Calculated properties

| compound | symmetry | theory | result |
|---|---|---|---|
| Ba2CuSb3 | Fmmm | r²SCAN+rVV10 | mean Bader basin volume (Ba) 29.2 Å³; mean Bader basin volume (Cu) 21.1 Å³; mean Bader basin volume (Sb) 38.9 Å³ |
| Zr4Bi2Sb | I-42d | r2SCAN | mean Bader basin volume (Zr) 17.9 Å³; mean Bader basin volume (Bi) 32.7 Å³; mean Bader basin volume (Sb) 31.2 Å³ |
| La2Y3Co2 | C2/m | r2SCAN | mean Bader basin volume (La) 37.6 Å³; mean Bader basin volume (Y) 23.6 Å³; mean Bader basin volume (Co) 28.3 Å³ |
| Y6SnSi2 | Immm | r2SCAN | mean Bader basin volume (Y) 22.0 Å³; mean Bader basin volume (Sn) 46.0 Å³; mean Bader basin volume (Si) 30.2 Å³ |